Computed values

[r2SCAN] Ga₂Cu₄Zr₃ in C2/m: resistivity times mean free path along worst axis = 23.9 ×10⁻¹⁶ Ω m²
[r2SCAN] Li2ZnH4 in Pnma: energy of formation = -0.28 eV/atom
[r2SCAN+rVV10 shifted to the HSE06 gap] SrAg2(CO3)2 in P-3: onset of direct absorption at 1 per μm = 4.81 eV, calculated onset above band gap = 0.80 eV, onset of direct absorption at 10 per μm = 6.49 eV, direct absorption at 589 nm = 0.00 per μm, efficiency of an ideal solar cell 0.5 μm thick by direct absorption = 0.0 %
[r2SCAN+rVV10 shifted to the HSE06 gap] PdCs₂H₄ in P4₂/mnm: refractive index at long wavelengths = 1.75, electronic permittivity = 3.06, refractive index at 589 nm = 1.80, birefringence at long wavelengths = 0.021, birefringence at 589 nm = 0.021, Abbe number = 21
[r2SCAN] Ta₂Ba₂TeO₁₀ in Pbca: hole mass (along a) = 4.7 m_e, hole mass (along b) = 9.4 m_e, hole mass (along c) = 14 m_e
[r2SCAN+rVV10] MgPu2Br6 in C2/m: field gradient Vzz (Mg) = 0.24 ×10²¹ V/m², field gradient's asymmetry (Mg) = 0.77, quadrupole coupling size (Mg) = 1.17 MHz, highest NQR line (Mg) = 0.321 MHz
[r2SCAN] Cu₂Rh₇La₃ in R3̄m: colour CIELAB (L*) = 82, colour CIELAB (a*) = 1, colour CIELAB (b*) = 3, colour CIELAB (C*) = 3
[r2SCAN] RhPdAl4 in C2/m: plasma frequency = 4.33 eV, rms Fermi velocity = 7.94 ×10⁵ m/s, resistivity times mean free path = 22.1 ×10⁻¹⁶ Ω m², lowest plasma frequency = 3.25 eV, highest plasma frequency = 5.16 eV, resistivity times mean free path along best axis = 17.0 ×10⁻¹⁶ Ω m²
[r2SCAN] ZnSc₂Si₂ in C2/m: colour CIELAB (L*) = 75, colour CIELAB (a*) = 0.00, colour CIELAB (b*) = -1, colour CIELAB (C*) = 1
[r2SCAN+rVV10] ZnN2H4Te in P21: electrons per atom (filled shells, Te 5s) = 1.9, band centre from the valence band top (filled shells, Te 5s) = -10.76 eV, electrons per atom (filled shells, Te 5p) = 5.1, band centre from the valence band top (filled shells, Te 5p) = -1.90 eV
[r2SCAN] MgAg8Al2 in C2/m: energy of formation = -0.08 eV/atom
[r2SCAN] ZrGa2Al in P4/mmm: colour CIELAB (L*) = 76, colour CIELAB (a*) = 6, colour CIELAB (b*) = -5, colour CIELAB (C*) = 8
[r2SCAN] Pd₅Ba₂Sb in I4mm, 121Sb Mössbauer spectroscopy: isomer shift against InSb (Sb) = 2.21 mm/s, quadrupole coupling (Sb) = -0.35 mm/s
[r2SCAN] Sc3Hf3MnTe2 in P-62m: site moments (Sc) = 0.08 μB, site moments (Mn) = 2.75 μB
[r2SCAN] Zn₂Ti₄CN in P3̄m1: bulk modulus = 142 GPa
[r2SCAN+rVV10] α-thallium(I) tellurite in Pban: mean Bader basin volume (Tl) = 27.3 Å³, mean Bader basin volume (Te) = 18.8 Å³, mean Bader basin volume (O) = 14.7 Å³
[r2SCAN+rVV10] RuCs₂Br₂F₄ in Fmmm: energy above hull = 30 meV/atom, cohesive energy = 3.79 eV/atom, density = 4.72 g/cm³
[r2SCAN] InAg₇Ba₂ in P4̄m2: electrons per atom (filled shells, Ba 5p) = 6.0, band centre from the Fermi level (filled shells, Ba 5p) = -13.99 eV, electrons per atom (filled shells, Ag 4d) = 9.9, band centre from the Fermi level (filled shells, Ag 4d) = -4.82 eV, electrons per atom (filled shells, In 5s) = 1.6, band centre from the Fermi level (filled shells, In 5s) = -5.29 eV
[r2SCAN] CuZr₂Ge in P2₁/m: elastic constant (C11) = 261 GPa, elastic constant (C12) = 75.3 GPa, elastic constant (C13) = 88.5 GPa, elastic constant (C22) = 218 GPa, elastic constant (C23) = 115 GPa, elastic constant (C33) = 180 GPa
[HSE06] CuMgTiP₃O₁₂ in R3c: calculated band gap = 2.31 eV
[r2SCAN] SnPr₃ in Pm3̄m: states at the Fermi level = 1.24 per eV per atom
[r2SCAN] Zn₂NiLa in Cmcm: mean interband ε2 from 800 to 2500 nm = 32
[r2SCAN] W₄HfSc in F4̄3m: energy of formation = -0.04 eV/atom
[r2SCAN] PtCuAgAu in P4mm: resistivity times mean free path along worst axis = 14.3 ×10⁻¹⁶ Ω m²